Simulation summary

Calculations on the Si_i defect in ordered Ga0.5Al0.5Sb (space group P-4m2, No. 115) (an ordered alloy) with HSE06 yield a distance from the Si atom to its nearest neighbour, Ga (charge 0) of 2.34 Å and a distance from the Si atom to its nearest neighbour, Ga (charge -1) of 2.36 Å.